| compound | symmetry | method | shear modulus [GPa] | Young's modulus [GPa] | Poisson ratio | density [g/cm³] | hydrostatic bulk modulus [GPa] | universal anisotropy index | lab value |
|---|---|---|---|---|---|---|---|---|---|
| AuSnZr6 | Pm-3 | r2SCAN meta-GGA | 64.1 | 162 | 0.26 | 8.32 | 114 | 0.25 | - |
| ScMgCu4Sn2 | P4/mmm | r2SCAN meta-GGA | 37.1 | 99.2 | 0.34 | 7.26 | 101 | 1.8 | - |
| FMgMn5O7 | R3m | r2SCAN+U | 50.7 | 136 | 0.34 | 4.46 | 144 | 0.68 | - |
| NbSb2V5 | P-4m2 | r2SCAN meta-GGA | 84.4 | 219 | 0.30 | 7.95 | 183 | 0.44 | - |
| O12WY6 | R-3 | r2SCAN meta-GGA | 73.3 | 190 | 0.30 | 5.89 | 156 | 0.17 | O12WY6 (Fm-3m): density = 6000 kg/m³, or 6 g/cm³ |
| Ba3Si2Zn4 | C2/m | r2SCAN meta-GGA | 24.6 | 61.6 | 0.25 | 4.91 | 41.2 | 0.21 | - |
| AsS4Tl3 fangite | - | r2SCAN+rVV10 | 6.5 | 17.8 | 0.37 | 6.23 | 22.6 | 3.2 | density = 6.2 g/cm³ |
| Y2Cu2Se | R-3m | r2SCAN meta-GGA | 25.1 | 68.3 | 0.36 | 6.04 | 79.5 | 0.20 | - |
| AsMn4P2Si | Pmm2 | r2SCAN meta-GGA | 68.5 | 162 | 0.19 | 5.38 | 85.2 | 0.46 | - |
| Cr8Ru | I4/mmm | r2SCAN meta-GGA | 117 | 269 | 0.15 | 7.34 | 129 | 0.04 | - |
| Sc5SiTe5 | C2/m | r2SCAN+rVV10 | 40.1 | 98.5 | 0.23 | 5.14 | 60.0 | 0.55 | - |
| BCoRe | Pnma | r2SCAN meta-GGA | 148 | 393 | 0.32 | 14.5 | 374 | 2.1 | - |
| Au2CaMgZn | I-4m2 | r2SCAN meta-GGA | 17.4 | 48.2 | 0.39 | 8.34 | 67.9 | 2.2 | - |
| O7Tl4V2 | P-3m1 | r2SCAN meta-GGA | 14.3 | 38.0 | 0.33 | 7.21 | 36.6 | 0.56 | O7Tl4V2 (phase not stated): density = 8.21 g/cm³ (292 K) |
| CoIrLaSi2 | I-4m2 | r2SCAN meta-GGA | 94.2 | 230 | 0.22 | 8.76 | 132 | 0.60 | - |
| AlFeHfNi | F-43m | r2SCAN meta-GGA | 86.0 | 218 | 0.27 | 9.58 | 157 | 0.09 | - |
| FeV2 | P-3m1 | r2SCAN meta-GGA | 79.9 | 195 | 0.22 | 6.85 | 116 | 0.06 | - |
| In2O6VZn | P1 | r2SCAN+U | 61.7 | 160 | 0.30 | 6.38 | 120 | 0.98 | - |
| IrLa2Ni3 | R-3m | r2SCAN meta-GGA | 35.1 | 96.5 | 0.38 | 10.6 | 129 | 0.22 | - |
| Y2Au2Al3 | C2/m | r2SCAN meta-GGA | 56.7 | 143 | 0.27 | 7.71 | 102 | 0.21 | - |
| Ba2OTe | P4/nmm | r2SCAN+rVV10 | 18.1 | 47.2 | 0.31 | 5.48 | 40.4 | 2.2 | - |
| CdSe | Fm-3m | r2SCAN meta-GGA | 34.2 | 88.2 | 0.29 | 6.92 | 70.2 | 0.04 | bulk modulus = 74 GPa (6-coordinate, high-pressure phase); CdSe (P63mc): shear modulus = 15.3 GPa, Young's modulus = 42 GPa, Poisson's ratio = 0.37; CdSe (hexagonal, P63mc): density = 5.655 g/cm³ (single crystal, 298 K) |
| C15H6CuN7S | Pmn2_1 | r2SCAN+rVV10 | 7.9 | 20.6 | 0.30 | 1.74 | 16.1 | 1.9 | - |
| Mg5Pd4Sc | P4/mmm | r2SCAN meta-GGA | 31.5 | 83.9 | 0.33 | 5.72 | 82.7 | 3.0 | - |